Calculated properties

[a mean-field microkinetic model on r²SCAN+rVV10//rev-vdW-DF2 (worse than guessing on published processes)] thermal ALD of ScSi on Sc/Si-terminated ScSi(010) (axes c < a < b) from ScCp3, then SiH4, doses: 10 Pa for 2 s then 100 Pa for 10 s, with 5 s purges (remark: this model missed its lab check; the model has no silicide that is richer in Si; the precursor already loosens a ligand as it lands; the model has no sink for the precursor's carbon, so any that stays limits growth; no growth of ScSi; that may be false, as this functional puts deposition too far uphill): net Sc deposition per ALD cycle at 100 °C = 0.00 atoms/nm²